{"compound": "Ir(MeCp)(chd) adsorbed on Ir(211)", "system": "chd: 1,3-cyclohexadiene", "method": "rev-vdW-DF2", "remark": "some starts fell apart, so it may be short-lived", "shortest bond from adsorbate Ir to surface Ir [angstrom]": 2.60, "minimum adsorbate–surface C–Ir distance [angstrom]": 2.12, "max. C-C bond length (adsorbate) [angstrom]": 1.54, "r_max(Ir–C), adsorbate-internal bonds [angstrom]": 2.27}